{"compound": "Zr2CBr2 MXene", "method": "r²SCAN", "width of the clear window above the lowest plasmon [eV]": 0.00, "width of the hyperbolic range of photon energy [eV]": 0.84, "chroma C*": 9, "lightness L*": 58, "redness a*": 9, "yellowness b*": 4}